Computed values

| Formula | Space group | System | Functional | Result |
|---|---|---|---|---|
| tetragonal KNbO₃ | - | Ba atom occupying a K lattice site, 1 in 8 | DFT-PBE | calculated largest eigenvalue gap in the neighborhood of the Fermi level 1.701 eV; calculated highest occupied to lowest unoccupied eigenvalue gap 0.000 eV |
| AlGaP₂(112̄0) surface | P3m1 | 9.7 Å film | DFT-PBE | E_vac − E_VBM 5.61 eV |